Computed values

| Formula | Space group | System | Theory | Remark | Result |
|---|---|---|---|---|---|
| clean tantalum (110) surface | - | ordered monolayer of the phosphonic acid C6H7O3P (R-PO(OH)2 → RPO3H* + ½ H2, R = phenyl) | BEEF-vdW on rev-vdW-DF2 geometries | not checked against measurements; a small difference, which magnifies errors; at one density or more, a proton has passed between the heads, so the equation gives their average form | reaction energy per added molecule (on going from 4.35 to 5.21 per nm², negative if favourable) 0.6 eV |
| freestanding (10-10)-oriented film of wurtzite GaN (P63mc, 6 cation layers thick) | - | 2×1 slab model with a 33 Å² cross section, 2 H2O added to each of its two faces | r2SCAN+rVV10 | not checked against measurements; sensitive to the arrangement of H; the k-mesh can miss a band edge | electron affinity (from the bulk band edge, mean of both faces) 4.15 eV |
| molybdenum | Im-3m | iron replacing molybdenum at the pure edge (1/2)⟨111⟩ dislocation, 1/2⟨111⟩(110) slip system, dislocation line along ⟨112⟩, one defect every 7.7 Å along the dislocation | DFT (PBEsol) | the same calculation in r2SCAN missed its lab check in other metals | binding energy to the dislocation (positive if they attract) 1.14 eV |
| gaseous WCp(CO)⁻ | - | singlet, anion of: carbonyl(cyclopentadienyl)tungsten | ωB97X-D3(BJ) | a ground state's spin is unsure; the ion may have a lower form | Hirshfeld charge on the W atom -0.15 e; Hirshfeld charge on the cyclopentadienyl ligand -0.38 e; Hirshfeld charge on the carbonyl ligand -0.47 e |
| bare α-Al2O3 (0001) substrate | - | C atom (bonded to 2 O, and to O of the surface) of intact adsorbed CO2, adsorbate coverage of 0.73 per nm² | r2SCAN+rVV10 | - | shortest bond length C-O 1.23 Å; longest bond length C-O 1.28 Å; bond length C-O (to the surface) 1.39 Å; height above the adsorbate-free surface's top heavy atom 1.3 Å |
| one H substituting for O in amorphous In-Ga-Zn oxide (In:Ga:Zn = 2:1:3) | - | - | DFT (r2SCAN) | a learned potential made the glass; not checked against measurements; the RPA puts such levels lower in energy; leaves out sites that trap nothing; some of its traps are shallow in r2SCAN, and may ionise in a larger cell | standard deviation over sites of the transition level (+1/-1) 0.28 eV; standard deviation over sites of the transition level (+1/-1, after any downhill hop at each charge) 0.32 eV |
| reaction of adsorbed Al(CH3CH(CH2)CH3)2 with adsorbed Ti(CH3)Cl3 to form adsorbed Al(CH3CH(CH2)CH3)2Cl and Ti(CH3)Cl2 on the Al-terminated (110) surface of γ-TiAl | - | - | RPBE//rev-vdW-DF2 | this method puts whole depositions too far uphill; may include the slab's own magnetism | reaction energy (each species adsorbed separately) 0.26 eV |
| gaseous HfFCl2 | - | name: dichlorofluorohafnium | binary-encounter-Bethe (BEB) theory on Hartree-Fock orbitals with an ωB97M-V threshold | not checked against measurements; Hartree-Fock's electronic state may differ from DFT's | total electron-impact ionization cross section at 70 eV 10.7 Å²; total electron-impact ionization cross section at 100 eV 10.4 Å²; total electron-impact ionization cross section at 200 eV 8.40 Å²; total electron-impact ionization cross section at 500 eV 5.00 Å²; total electron-impact ionization cross section at 1000 eV 3.05 Å² |
| CaNi2Si2 | I4/mmm | - | TASK | not checked against measurements | ballistic conductance per area (across the (001) plane) 0.635 ×10¹⁵ S/m²; ballistic conductance per area (across the (100) plane) 0.832 ×10¹⁵ S/m²; ballistic conductance per area (across the (110) plane) 0.796 ×10¹⁵ S/m²; ballistic conductance per area (across the (101) plane) 0.828 ×10¹⁵ S/m²; ballistic conductance per area (across the (111) plane) 0.807 ×10¹⁵ S/m²; ballistic conductance per area (mean over all planes) 0.790 ×10¹⁵ S/m² |
| gaseous Ir(CO)3(NO) | - | name: tricarbonyl(nitrosyl)iridium | B2GP-PLYP-D3(BJ)//ωB97X-D3(BJ) | not checked against measurements | vertical ionization energy 9.40 eV; adiabatic ionization energy 8.68 eV; vertical electron affinity 0.14 eV |
| the aqueous equilibrium [Co(H2O)6]³⁺ + HPO4²⁻ ⇌ [Co(HPO4)(H2O)5]⁺ + H2O | - | ligand, in any protonation state: phosphate | PBE0-D3(BJ)/SMD//B3LYP-D4 with 12 explicit outer waters | the same calculation in ωB97M-V/SMD missed its lab check; the method's mean absolute error on like measurements is 2.2 log units | log10 of the binding constant at 25 °C 9.9 |
| bilayer of α-In2Se3 (fourfold side down) on α-In2Se3 (fourfold side up) in AcBbA BaAcB stacking | - | stacking order: bottom → top, anions: uppercase | optB86b-vdW | not checked against measurements | calculated band gap 0.5 eV |
| isolated neutral P–W atom pair | - | lowest of the calculated electronic states | scalar-relativistic r2SCAN | - | highest occupied orbital energy (2 Å apart) -5.03 eV |
| model SiOCH: methylated a-SiO2, 2.8 Si-CH3 nm⁻², 1.4 OH nm⁻² | - | reaction O-H* + Si2Cl6 → O-Si(SiCl3)Cl2* + HCl at a full inhibitor layer of (dimethylamino)trimethylsilane (bound by SiMe3(NMe2) + H* → SiC3H9* + C2H7N; 0.7 per nm²), cell footprint 1.45 nm², gas pressure set to 10 Pa | transition-state theory on rev-vdW-DF2//r2SCAN+rVV10 | not checked against measurements; one patch of a glass that a learned potential made; the slab may have a lower form; with estimated vibrations | log10 of the net rate per site in s⁻¹, ignoring competing reactions (250 °C) -10.7; log10 of the net rate per site in s⁻¹, ignoring competing reactions (400 °C) -8.7; log10 of the net rate per site in s⁻¹, ignoring competing reactions (550 °C) -7.3 |
| reaction [Zn(H2O)6]²⁺ + CN⁻ ⇌ [Zn(CN)(H2O)5]⁺ + H2O in aqueous solution | - | ligand, in any protonation state: cyanide | LC-ωPBE-D3(BJ)/SMD//B3LYP-D4 with no outer waters | the same calculation in ωB97M-V/SMD missed its lab check; the method's mean absolute error on like measurements is 8.8 log units | log10 of the binding constant at 25 °C 11.6 |
| dissociation of gaseous CH3CHFCH3 into CH3CHF and CH3 | - | parent molecule: 2-fluoropropane | r2SCAN-D4//ωB97X-D3(BJ) | not checked against measurements | bond dissociation energy at 0 K 3.50 eV |